* zincblende magnesium selenide, -1.5% biaxial strain in the (001) plane: DSH theoretical E_gap 4.5 eV; vs observed: unstrained MgSe (zinc blende, F-43m): band gap 4.05 eV (300 K)